First-principles data

According to DFT (LDA), PbCd6HgSe8 (Pm) (+1.5% biaxial strain in the (001) plane) has a volume per atom of 29.1 Å3/atom.

According to SevenNet-l3i5 (machine-learned potential), TiHfCSi (R3m) has a volume per atom of 14.3 Å3/atom.

At the PBE+U level, rhombohedral K₂B₂MnO₆ (R-3m, no. 166) shows a volume per atom of 12.0 Å3/atom.

At the DFT (PBE) level, orthorhombic Co₅Pd₃Si₂Ge₂ (Pmm2, no. 25) (pressure: 4.5 GPa) shows a volume per atom of 12.3 Å3/atom.